{"compound": "tetragonal Cr1 Mo1 V2", "space_group": "P4/mmm, #123", "method": "RPA@r²SCAN", "formation energy [eV/atom]": -0.1}
{"compound": "tetragonal Co4 Ga3 W1", "space_group": "P4/mmm, #123", "method": "OFR2", "V/N [Å³/atom]": 12}